DFT results

Within DD-RSH-CAM, a Mo_Al center in ordered Sc0.125Al0.875N in Cm (chemically ordered alloy, 2a site, 4 N neighbors, mean bond length 1.91 Å) is found to have a shortest Mo–N bond length, q = 0 of 2.04 angstrom, an off-center displacement of Mo (charge state 0) of 0.27 angstrom, a shortest Mo–N bond length, q = -1 of 2.14 angstrom, an off-center displacement of Mo (charge state -1) of 0.20 angstrom, a shortest Mo–N bond length, q = -2 of 2.07 angstrom and an off-center displacement of Mo (charge state -2) of 0.29 angstrom. Within DD-RSH-CAM, Mo on Al's site in InAl7N8 in Cm (an ordered alloy, on the 4b site with 4 N neighbours at a mean 1.90 Å) is found to have a shortest Mo–N bond length, q = +3 of 1.83 angstrom, an off-center displacement of Mo (charge state +3) of 0.04 angstrom, a shortest Mo–N bond length, q = +2 of 1.88 angstrom, an off-center displacement of Mo (charge state +2) of 0.07 angstrom, a shortest Mo–N bond length, q = +1 of 1.98 angstrom and an off-center displacement of Mo (charge state +1) of 0.13 angstrom. Within r²SCAN, a Mo_Y center in YAl3N4 in Cm (atomically ordered alloy) is found to have a shortest Mo–N bond length, q = +3 of 1.83 angstrom, an off-center displacement of Mo (charge state +3) of 0.04 angstrom, a shortest Mo–N bond length, q = +1 of 1.98 angstrom and an off-center displacement of Mo (charge state +1) of 0.12 angstrom. A Mo_B center in BN in F-43m was studied in HSE, where its shortest Mo–N bond length, q = -1 equals 1.87 angstrom and its off-center displacement of Mo (charge state -1) equals 0.15 angstrom. Within r²SCAN, a Mo_Ga center in ordered Ga0.125Al0.875N in Cm (atomically ordered alloy) is found to have a shortest Mo–N bond length, q = -1 of 2.08 angstrom, an off-center displacement of Mo (charge state -1) of 0.17 angstrom, a shortest Mo–N bond length, q = -2 of 2.15 angstrom and an off-center displacement of Mo (charge state -2) of 0.20 angstrom. Within DD-RSH-CAM, interstitial Mo in wurtzite InN in P63mc (remark: this charge state isn't settled) is found to have a shortest Mo–N bond length, q = +5 of 1.88 angstrom. A Mo_Ta center in orthorhombic Ta3N5 (8f Wyckoff site, 6 N neighbours, mean distance 2.09 Å) was studied in DD-RSH-CAM, where its shortest Mo–N bond length, q = +1 equals 1.78 angstrom, its off-center displacement of Mo (charge state +1) equals 0.13 angstrom, its shortest Mo–N bond length, q = 0 equals 1.78 angstrom, its off-center displacement of Mo (charge state 0) equals 0.11 angstrom, its shortest Mo–N bond length, q = -1 equals 1.99 angstrom and its off-center displacement of Mo (charge state -1) equals 0.07 angstrom. Within r²SCAN, a Mo_Ga center in wurtzite GaN is found to have a shortest Mo–N bond length, q = +3 of 1.87 angstrom, an off-center displacement of Mo (charge state +3) of 0.03 angstrom, a shortest Mo–N bond length, q = +2 of 1.93 angstrom, an off-center displacement of Mo (charge state +2) of 0.06 angstrom, a shortest Mo–N bond length, q = +1 of 1.98 angstrom and an off-center displacement of Mo (charge state +1) of 0.08 angstrom.